With r2SCAN meta-GGA, we obtain for the (101̄4) surface of NaNdS₂ (R3̄m, No. 166) (NaNdS₂-terminated, with NaNdS₂ beneath) an E_surf of 0.48 J m⁻².